At the RPBE on r2SCAN geometries level, Ni migration by the vacancy mechanism in Ni2Al3 (P-3m1) (self-diffusion, rich limits set by the pure elements or spontaneous vacancies, ignoring other compounds) (remark: the same calculation in r2SCAN missed its lab check; the whole cell distorts, so it may depend on the cell's size; diffusion in real samples may be far faster) shows an activation energy of diffusion with equilibrium vacancies (Ni-rich) of 4.19 eV and an activation energy of diffusion with equilibrium vacancies (Al-rich) of 2.70 eV.

At the PBEsol on r2SCAN geometries level, hafnium diffusion by exchange with a vacancy in RuAl (Pm-3m) (Al sublattice, paired with V_Al, rich limits at the elemental references or the onset of spontaneous vacancy formation, other compounds not considered) (remark: the same calculation in r2SCAN missed its lab check; a structure wasn't relaxed in its final electronic state; the vacancy wasn't relaxed in its final electronic state; diffusion in real samples may be far faster) shows an activation energy of diffusion with equilibrium vacancies (Ru-rich) of 5.90 eV and an activation energy of diffusion with equilibrium vacancies (Al-rich) of 7.15 eV.

At the PBEsol on r2SCAN geometries level, palladium diffusion by exchange with a vacancy in VN (P-6m2) (substitutional on the V site, paired with a V vacancy, chemical potentials limited by the elemental phases or spontaneous vacancy formation, competing compounds neglected) (remark: the same calculation in r2SCAN missed its lab check; a structure wasn't relaxed in its final electronic state; diffusion in real samples may be far faster) shows an activation energy of diffusion with equilibrium vacancies (V-rich) of 7.22 eV and an activation energy of diffusion with equilibrium vacancies (N-rich) of 4.46 eV.

According to optB86b-vdW on r2SCAN geometries, antimony diffusion by exchange with a vacancy in Ru₂Al₃ (I4/mmm) (initial Sb substitution on the Ru sublattice with an Ru vacancy, most stable pair places Sb on an Al site, chemical-potential bounds set by the pure elements or zero vacancy formation energy, no other compounds considered) (remark: the same calculation in r2SCAN missed its lab check; an upper bound; diffusion in real samples may be far faster) has an activation energy of diffusion with equilibrium vacancies (Ru-rich) of 5.23 eV and an activation energy of diffusion with equilibrium vacancies (Al-rich) of 3.56 eV.

According to optB86b-vdW on r2SCAN geometries, Ag migration by the vacancy mechanism in RhAl (Pm-3m) (on Rh's site, paired with a vacancy of Rh, rich limits set by the pure elements or spontaneous vacancies, ignoring other compounds) (remark: the same calculation in r2SCAN missed its lab check; an upper bound; diffusion in real samples may be far faster) has an activation energy of diffusion with equilibrium vacancies (Rh-rich) of 4.84 eV and an activation energy of diffusion with equilibrium vacancies (Al-rich) of 3.11 eV.

According to RPBE on r2SCAN geometries, rhenium diffusion by exchange with a vacancy in TaN (P-62m) (Ta sublattice, paired with V_Ta, rich limits at the elemental references or the onset of spontaneous vacancy formation, other compounds not considered) (remark: the same calculation in r2SCAN missed its lab check; may not be converged with the cell's size; diffusion in real samples may be far faster) has an activation energy of diffusion with equilibrium vacancies (Ta-rich) of 5.33 eV and an activation energy of diffusion with equilibrium vacancies (N-rich) of 3.36 eV.

At the optB86b-vdW on r2SCAN geometries level, iron diffusion by exchange with a vacancy in RhSi (Pnma) (at a Rh lattice site with a paired Rh vacancy, cell axes ordered b < a < c, rich limits bounded by the pure elements or by spontaneously forming vacancies, no competing compounds included) (remark: the same calculation in r2SCAN missed its lab check; an upper bound; diffusion in real samples may be far faster) shows an activation energy of diffusion with equilibrium vacancies (Rh-rich) of 5.19 eV and an activation energy of diffusion with equilibrium vacancies (Si-rich) of 3.62 eV.

According to PBEsol on r2SCAN geometries, potassium diffusion by exchange with a vacancy in Mo₃Al (Pm-3n) (Mo sublattice, paired with V_Mo, rich limits at the elemental references or the onset of spontaneous vacancy formation, other compounds not considered) (remark: the same calculation in r2SCAN missed its lab check; diffusion in real samples may be far faster) has an activation energy of diffusion with equilibrium vacancies (Mo-rich) of 5.54 eV and an activation energy of diffusion with equilibrium vacancies (Al-rich) of 5.22 eV.

At the optB86b-vdW on r2SCAN geometries level, magnesium diffusion by exchange with a vacancy in ZrN (Fm-3m) (Zr sublattice, paired with V_Zr, rich limits at the elemental references or the onset of spontaneous vacancy formation, other compounds not considered) (remark: the same calculation in r2SCAN missed its lab check; diffusion in real samples may be far faster) shows an activation energy of diffusion with equilibrium vacancies (Zr-rich) of 6.95 eV and an activation energy of diffusion with equilibrium vacancies (N-rich) of 4.13 eV.

At the RPBE on r2SCAN geometries level, cadmium diffusion by exchange with a vacancy in ZrC (Fm-3m) (C sublattice, paired with V_C, rich limits at the elemental references or the onset of spontaneous vacancy formation, other compounds not considered) (remark: the same calculation in r2SCAN missed its lab check; diffusion in real samples may be far faster) shows an activation energy of diffusion with equilibrium vacancies (Zr-rich) of 3.01 eV and an activation energy of diffusion with equilibrium vacancies (C-rich) of 3.89 eV.

At the RPBE on r2SCAN geometries level, tungsten diffusion by exchange with a vacancy in AuAl₂ (Fm-3m) (Al sublattice, paired with V_Al, rich limits at the elemental references or the onset of spontaneous vacancy formation, other compounds not considered) (remark: the same calculation in r2SCAN missed its lab check; diffusion in real samples may be far faster) shows an activation energy of diffusion with equilibrium vacancies (Au-rich) of 2.04 eV and an activation energy of diffusion with equilibrium vacancies (Al-rich) of 2.66 eV.

According to PBEsol on r2SCAN geometries, Ca migration by the vacancy mechanism in Nb (Im-3m) (on Nb's site, paired with a vacancy of Nb) (remark: the same calculation in r2SCAN missed its lab check on differences between solutes) has an activation energy of diffusion with equilibrium vacancies of 2.81 eV and an activation energy of diffusion at a fixed vacancy concentration of -0.05 eV.

At the r2SCAN level, molybdenum diffusion by exchange with a vacancy in Hf (P6₃/mmc) (Hf-site substitutional–vacancy pair, vacancy also on the Hf site) (remark: this method missed its lab check on differences between solutes) shows an activation energy of diffusion with equilibrium vacancies of 3.04 eV and an activation energy of diffusion at a fixed vacancy concentration of 0.52 eV.

At the r2SCAN level, niobium diffusion by exchange with a vacancy in Ti₂N (P4₂/mnm) (Ti sublattice, paired with V_Ti, rich limits at the elemental references or the onset of spontaneous vacancy formation, other compounds not considered) (remark: this method missed its lab check; diffusion in real samples may be far faster) shows an activation energy of diffusion with equilibrium vacancies (Ti-rich) of 6.56 eV and an activation energy of diffusion with equilibrium vacancies (N-rich) of 4.36 eV.

According to r2SCAN, niobium diffusion by exchange with a vacancy in Ti₂CN (I4₁/amd) (ordered alloy, substitutional on the Ti site, paired with a Ti vacancy) (remark: this method missed its lab check; diffusion in real samples may be far faster) has an activation energy of diffusion with equilibrium vacancies (against bulk Ti) of 10.18 eV.

At the r2SCAN level, gold diffusion by exchange with a vacancy in Ti₃SiC₂ (P6₃/mmc) (Si-site substitutional–vacancy pair, vacancy also on the Si site) (remark: this method missed its lab check; diffusion in real samples may be far faster) shows an activation energy of diffusion with equilibrium vacancies (against bulk Si) of 2.59 eV.

At the RPBE on r2SCAN geometries level, tin diffusion by exchange with a vacancy in ZrSi₂ (Cmcm) (substitutional on the Si site, bound to V_Si, lattice parameters c < a < b, chemical-potential bounds set by elemental phases or spontaneous vacancies, no competing compounds) (remark: the same calculation in r2SCAN missed its lab check; diffusion in real samples may be far faster) shows an activation energy of diffusion with equilibrium vacancies (Zr-rich) of 0.87 eV and an activation energy of diffusion with equilibrium vacancies (Si-rich) of 1.70 eV.

At the r2SCAN level, molybdenum diffusion by exchange with a vacancy in Al (Fm-3m) (Al-site substitutional–vacancy pair, vacancy also on the Al site) (remark: this method missed its lab check on differences between solutes) shows an activation energy of diffusion with equilibrium vacancies of 3.18 eV and an activation energy of diffusion at a fixed vacancy concentration of 2.45 eV.

According to r2SCAN, molybdenum diffusion by exchange with a vacancy in IrO₂ (P4₂/mnm) (Ir sublattice, paired with V_Ir, rich limits at the elemental references or the onset of spontaneous vacancy formation, other compounds not considered) (remark: this method missed its lab check; a lower path may be missing; diffusion in real samples may be far faster) has an activation energy of diffusion with equilibrium vacancies (Ir-rich) of 7.93 eV and an activation energy of diffusion with equilibrium vacancies (O-rich) of 5.08 eV.

At the r2SCAN level, potassium diffusion by exchange with a vacancy in TaSi₂ (P6₂22) (Si sublattice, paired with V_Si, rich limits at the elemental references or the onset of spontaneous vacancy formation, other compounds not considered) (remark: this method missed its lab check; diffusion in real samples may be far faster) shows an activation energy of diffusion with equilibrium vacancies (Ta-rich) of 1.76 eV and an activation energy of diffusion with equilibrium vacancies (Si-rich) of 2.45 eV.

According to PBEsol on r2SCAN geometries, lithium diffusion by exchange with a vacancy in Pd₂Si (P-62m) (Pd sublattice, paired with V_Pd, rich limits at the elemental references or the onset of spontaneous vacancy formation, other compounds not considered) (remark: the same calculation in r2SCAN missed its lab check; the whole cell distorts, so it may depend on the cell's size; diffusion in real samples may be far faster) has an activation energy of diffusion with equilibrium vacancies (Pd-rich) of 3.14 eV and an activation energy of diffusion with equilibrium vacancies (Si-rich) of 1.99 eV.

At the r2SCAN level, hafnium diffusion by exchange with a vacancy in CoSi₂ (Fm-3m) (initial Hf substitution on the Co sublattice with an Co vacancy, most stable pair places Hf on a Si site, chemical-potential bounds set by the pure elements or zero vacancy formation energy, no other compounds considered) (remark: this method missed its lab check; a structure wasn't relaxed in its final electronic state; an upper bound; diffusion in real samples may be far faster) shows an activation energy of diffusion with equilibrium vacancies (Co-rich) of 3.72 eV and an activation energy of diffusion with equilibrium vacancies (Si-rich) of 2.49 eV.

According to r2SCAN, osmium diffusion by exchange with a vacancy in NbN (P-6m2) (N sublattice, paired with V_N, rich limits at the elemental references or the onset of spontaneous vacancy formation, other compounds not considered) (remark: this method missed its lab check; may not be converged with the cell's size; diffusion in real samples may be far faster) has an activation energy of diffusion with equilibrium vacancies (Nb-rich) of 3.41 eV and an activation energy of diffusion with equilibrium vacancies (N-rich) of 6.07 eV.

At the PBEsol on r2SCAN geometries level, Fe migration by the vacancy mechanism in Ni2Si (Pnma) (on Ni's site, paired with a vacancy of Ni, axes b < a < c, rich limits set by the pure elements or spontaneous vacancies, ignoring other compounds) (remark: the same calculation in r2SCAN missed its lab check; diffusion in real samples may be far faster) shows an activation energy of diffusion with equilibrium vacancies (Ni-rich) of 2.59 eV and an activation energy of diffusion with equilibrium vacancies (Si-rich) of 1.65 eV.